Calculated properties

Zr4Mn in I4/m by r²SCAN => average volume per atom 21.1 Å^3/atom
Ba2Sn2Te in R-3m by r²SCAN => average volume per atom 38.8 Å^3/atom